DFT results

DFT (LDA) predicts that gallium(III) antimonide (GaSb) has a volume per atom of 28.1 Å³/atom.